Calculated properties

crystal & space group & system & method & remark & result \\
\hline
hydroxyl-terminated α-Al$_{2}$O$_{3}$(0001), 15.3 bridging OH per nm² & - & reaction O-HfCl3* + H2O → O-HfCl2(OH)* + HCl (co-reactant's ligand exchange; following O-H* + HfCl4 → O-HfCl3* + HCl; the grafted Hf is bonded to one O and two OH of the surface), cell cross-section 1.37 nm² parallel to the surface & RPBE//r2SCAN+rVV10 & not checked against measurements & adsorption energy before reaction (negative if bound) -0.33 eV; reaction energy (from the separated reactants to the separated products) 0.31 eV; reaction energy (from the separated reactants to the adsorbed products, before desorption) 0.14 eV; desorption energy of the gaseous product 0.17 eV \\
HfO$_{2}$/SiO$_{2}$ on a (001)-oriented silicon substrate & - & Si atom (bonded to 3 O at 1.63 to 1.65 Å and 1 Si at 2.41 Å; 1.4 Å from the defect's centre; 1.4 Å into the amorphous SiO2 from the SiO2/HfO2 interface nearest the channel's upper face) at an O vacancy (charge 0; 2.7 Å into the amorphous SiO2 from the SiO2/HfO2 interface nearest the channel's upper face) in a stack & DFT-HSE06 & one small model of the interface & intrinsic-atomic-orbital (IAO) charge of Si (ground state) 1.32 e \\
acetic acid adsorbed on Co(0001), with a full layer of H in fcc hollows & - & coverage 1.19 per nm², intact & rev-vdW-DF2 & not checked against measurements & adsorption energy (negative if bound) -0.29 eV \\
RuAl & Pm-3m & Ar trapped at a vacancy of Al, Ar next to 7 Al and 7 Ru, one Ru atom moved from its own site to a site of Al, including the vacancy's formation, Ar taken from Ar gas, removed Al referred to the pure element & PBEsol on rescaled r2SCAN geometries & not checked against measurements & solution energy (without zero-point energy) 9.25 eV; solution energy (with zero-point energy from r2SCAN) 9.28 eV \\
aqueous-phase reaction between H$_{2}$O$_{2}$ and Hf(NH$_{2}$)$_{3}$(NHHf(NH$_{2}$)$_{3}$) producing Hf(NH$_{2}$)$_{4}$ and Hf(NH$_{2}$)$_{3}$(OOH) & - & 1 M in pure H2O, no dissociation, no explicit solvent waters & LC-ωPBE-D3(BJ)/SMD//B3LYP-D4 & checked against only a few measurements & Gibbs energy of reaction at 25 °C -60.4 kJ/mol \\
low-density a-InGaZnO$_{4}$ (ρ = 5.24 g/cm³) & - & O atom (bonded to 1 In, 1 Ga and 2 Zn at 1.84 to 2.18 Å), melt-quench model no. 3, without defects & LAK on r2SCAN geometries & such values missed their lab check; a learned potential made the glass & quadrupole coupling C_Q of ¹⁷O 2.72 MHz \\
wurtzite GaN with O on 12.5% of the anion sites and compensating vacancies on 4.17% of the cation sites & - & stress-free, Ga46N42O6 cell & DFT-HSE06 & the same calculation in r2SCAN+rVV10 missed its lab check & optical permittivity perpendicular to c 4.80; optical permittivity along c 4.94 \\
copper & Fm-3m & nickel substitutional (Ni$_{Cu}$) & r2SCAN + defect scattering theory & - & residual resistivity in the dilute limit 0.723 μΩ cm per at.% \\
the gas-phase dissociation As(tBu)Cl2⁻ → AsCl2 + tBu⁻ & - & - & ωB97M-V//ωB97X-D3(BJ) & not checked against measurements & dissociation energy at 0 K 3.86 eV \\
Ga$_{2}$I$_{6}$ in solid form & - & crystalline molecular solid, P21/c symmetry, primitive-cell Z = 2 & r2SCAN+rVV10//rev-vdW-DF2 & the same calculation in rev-vdW-DF2 missed its lab check on differences between like compounds; melting and decomposition are ignored & log10 of the vapor pressure in Pa (25 °C) -2.3; log10 of the vapor pressure in Pa (100 °C) 1.0; log10 of the vapor pressure in Pa (150 °C) 2.6; log10 of the vapor pressure in Pa (200 °C) 3.9; sublimation temperature at a vapor pressure of 1 Torr 406 K \\
methyl-functionalized amorphous SiO$_{2}$ (model of SiOCH) with 2.8 Si-CH$_{3}$/nm² and 1.4 OH/nm² & - & reaction OH* + Hacac → acac* + H2O (Hacac = acetylacetone (enol)), cell footprint 1.45 nm² & HSE06-D3(BJ)//r2SCAN+rVV10 & not checked against measurements; one patch of a glass that a learned potential made; the slab may have a lower form & reaction energy (from the separated reactants to the adsorbed products) 0.17 eV; reaction energy (from the separated reactants to the separated products) 0.22 eV; desorption energy of the gaseous product 0.05 eV \\
a-TiO$_{2}$ with an OH site density of 4.1 sites/nm² & - & reaction Ru(tmm)(CO)3 → Ru(tmm)(CO)2* + CO (Ru(tmm)(CO)3 = tricarbonyl(trimethylenemethane)ruthenium) at a full inhibitor layer of pyridine (bound by pyridine + H* → C5H6N*; 1.4 per nm²), supercell area 1.46 nm², p$_{gas}$ = 10 Pa & transition-state theory on rev-vdW-DF2//r2SCAN+rVV10 & not checked against measurements; an unconfirmed saddle; one patch of a glass that a learned potential made; the reference layer relaxed to a lower form; the separated products may be too high; with estimated vibrations & log10 of the net rate per site in s⁻¹, ignoring competing reactions (150 °C) -14.9; log10 of the net rate per site in s⁻¹, ignoring competing reactions (250 °C) -12.2; log10 of the net rate per site in s⁻¹, ignoring competing reactions (350 °C) -10.4 \\
the gas-phase reaction BCl2(NEt2) → BCl2 + NEt2 & - & - & CCSD(T)//PBE0-D3(BJ) & not checked against measurements & bond dissociation enthalpy at 298 K 524.1 kJ/mol \\
V_O containing one H in amorphous In_1Ga_1Zn_2O_x & - & site-averaged (4 sites) with 2 Ga + 1 Zn in the surrounding shell & DFT-HSE06 & a learned potential made the glass; not checked against measurements; the RPA puts such levels lower in energy; some of its traps are shallow in r2SCAN, and may ionise in a larger cell & transition level below conduction band (+1/-1) -0.54 eV \\
bare Ir(111) & - & surface Ir atom (bonded to 9 Ir, and to Cl of the adsorbate; level with the adsorbate-free surface's top heavy atom; one of 6 alike) beside reacted Cl2 (split into 2 × Cl (on Ir)), coverage 0.98 per nm² & r2SCAN+rVV10 & other products may be lower & shortest bond length Ir-Ir 2.63 Å; longest bond length Ir-Ir 2.79 Å; bond length Ir-Cl (to the adsorbate) 2.48 Å \\
β-Si3N4 & P63/m & P on Si's site next to P on Si's site, charge -2, C1 symmetry, local vibrational mode: the 4th highest of 4 found about its light atoms, in a phonon gap & DFT-r2SCAN & its lab check passed, but had no case like this; further local modes may be missing & harmonic wavenumber 795 cm-1 \\